1. a shorted capacitor of polar (Pca21) Hf0.5Zr0.5O2 (001) between Ti-ended TiN(111) electrodes, 8 cation planes thick, ordered alloy, rock-salt TiN strained to fit the film, abrupt single-domain model, polarization counted from cubic fluorite, with W in place of all the outermost cations and 1 O added for each outermost cation at its top interface, polarized toward the top interface: spin-polarized r2SCAN+rVV10 on geometries relaxed without spin (remark: the same calculation in HSE06 missed its lab check; sensitive to spin) electron barrier Φ_e at the interface with negative bound polarization charge 1.09 eV, Schottky barrier for electrons Φ_Bn (P toward the contact) 2.35 eV, Schottky barrier for holes Φ_Bp (P away from the contact) 3.58 eV, p-type SBH (polarization into the interface) 2.31 eV
2. a shorted capacitor of tetragonal (P4mm) BaTiO3 (001) on SrO-ended SrRuO3(001) and under Pt(001), 17 cation planes thick, ending in TiO2, cubic perovskite SrRuO3 and fcc Pt strained to fit the film, abrupt single-domain model, polarized away from the top interface: PBEsol with a finer k-mesh on r2SCAN+rVV10 geometries (remark: the same calculation in HSE06 missed its lab check; sensitive to spin; a band edge is near the Fermi level in r2SCAN+rVV10, so carriers may spill into the film) electron barrier Φ_e at the interface with negative bound polarization charge 0.25 eV, Schottky barrier for electrons Φ_Bn (P toward the contact) 0.02 eV, Schottky barrier for holes Φ_Bp (P away from the contact) 1.57 eV, p-type SBH (polarization into the interface) 1.80 eV
3. a shorted capacitor of tetragonal (P4mm) BaTiO3 (001) on SrO-ended SrRuO3(001) and under Al(001), 17 cation planes thick, ending in TiO2, cubic perovskite SrRuO3 and fcc Al strained to fit the film, abrupt single-domain model, polarized away from the top interface, reached by spontaneous reversal from the opposite polarity: PBEsol with a finer k-mesh on r2SCAN+rVV10 geometries (remark: the same calculation in HSE06 missed its lab check; an electrode reconstructed; carriers spilled into the film in r2SCAN+rVV10, so barriers and fields reflect a pinned band edge, not the interface) electron barrier Φ_e at the interface with negative bound polarization charge -0.26 eV, Schottky barrier for electrons Φ_Bn (P toward the contact) 0.11 eV, Schottky barrier for holes Φ_Bp (P away from the contact) 2.10 eV, p-type SBH (polarization into the interface) 1.72 eV
4. shorted FeCAP made of (001)-oriented Pca21 Hf0.5Zr0.5O2 and (111)-oriented, tantalum-terminated TaN electrodes, 8 cation planes thick, ordered alloy, rock-salt TaN strained to fit the film, abrupt single-domain model, polarization counted from cubic fluorite, with 1/2 H added for each outermost cation at its top interface, polarized toward the top interface: r2SCAN+rVV10 (remark: the same calculation in HSE06 missed its lab check; an electrode reconstructed) electron barrier Φ_e at the interface with negative bound polarization charge 1.04 eV, Schottky barrier for electrons Φ_Bn (P toward the contact) 0.95 eV, Schottky barrier for holes Φ_Bp (P away from the contact) 3.60 eV, p-type SBH (polarization into the interface) 3.68 eV
5. zero-bias junction of w-Zn0.67Mg0.33O(0001) with Si-terminated NiSi2(111) on both sides, 8 cation planes thick, ordered alloy with zigzag chains of the rarer cation, fluorite-type NiSi2 strained to fit the film, abrupt single-domain model: PBEsol on r2SCAN+rVV10 geometries (remark: the same calculation in HSE06 missed its lab check; carriers spilled into the film in r2SCAN+rVV10, so barriers and fields reflect a pinned band edge, not the interface) electron barrier Φ_e at the interface with negative bound polarization charge -0.35 eV, Schottky barrier for electrons Φ_Bn (P toward the contact) -0.38 eV, Schottky barrier for holes Φ_Bp (P away from the contact) 1.98 eV, p-type SBH (polarization into the interface) 2.01 eV
6. polar Pca2_1 Hf0.5Zr0.5O2(111) slab between the (0001) faces of two ruthenium electrodes shorted together, 6 cation planes thick, ordered alloy, hcp Ru strained to fit the film, abrupt single-domain model, polarization counted from cubic fluorite, with Sc in place of all the outermost cations and 1/2 O removed for each outermost cation at its top interface, polarized toward the top interface: TASK on r2SCAN+rVV10 geometries (remark: the same calculation in HSE06 missed its lab check) electron barrier Φ_e at the interface with negative bound polarization charge 2.16 eV, Schottky barrier for electrons Φ_Bn (P toward the contact) 2.50 eV, Schottky barrier for holes Φ_Bp (P away from the contact) 3.13 eV, p-type SBH (polarization into the interface) 2.79 eV
7. polar Pca2_1 HfO2(111) slab between the (0001) faces of two ruthenium electrodes shorted together, 6 cation planes thick, hcp Ru strained to fit the film, abrupt single-domain model, polarization counted from cubic fluorite, with 1 O added for each outermost cation at its top interface, polarized toward the top interface: LDA on r2SCAN+rVV10 geometries (remark: the same calculation in HSE06 missed its lab check) electron barrier Φ_e at the interface with negative bound polarization charge 1.80 eV, Schottky barrier for electrons Φ_Bn (P toward the contact) 2.56 eV, Schottky barrier for holes Φ_Bp (P away from the contact) 2.50 eV, p-type SBH (polarization into the interface) 1.73 eV
8. short-circuited RuAl(110)/Hf0.5Zr0.5O2(001)/RuAl(110) capacitor with a ferroelectric Pca2_1 film, 8 cation planes thick, ordered alloy, CsCl-type RuAl strained to fit the film, abrupt single-domain model, polarization counted from cubic fluorite, with 1/2 O removed and 1/2 N added for each outermost cation at its top interface, polarized toward the top interface: PBEsol with a finer k-mesh on r2SCAN+rVV10 geometries (remark: the same calculation in HSE06 missed its lab check) electron barrier Φ_e at the interface with negative bound polarization charge 1.38 eV, Schottky barrier for electrons Φ_Bn (P toward the contact) 1.43 eV, Schottky barrier for holes Φ_Bp (P away from the contact) 2.66 eV, p-type SBH (polarization into the interface) 2.61 eV
9. t-KNbO3(001) (space group P4mm) between TiN(001) electrodes in short circuit, 17 cation planes thick, ending in KO, rock-salt TiN strained to fit the film, started as one domain, polarity named as it started: PBEsol with a finer k-mesh on r2SCAN+rVV10 geometries (remark: the same calculation in HSE06 missed its lab check; the electrode is strained by up to 6.0%; the film split into two opposed domains, so its polarization and field are only means; carriers spilled into the film in r2SCAN+rVV10, so barriers and fields reflect a pinned band edge, not the interface; rough, as the potential in the film isn't linear) electron barrier Φ_e at the interface with negative bound polarization charge -0.43 eV, Schottky barrier for electrons Φ_Bn (P toward the contact) -0.46 eV, Schottky barrier for holes Φ_Bp (P away from the contact) 1.95 eV, p-type SBH (polarization into the interface) 1.98 eV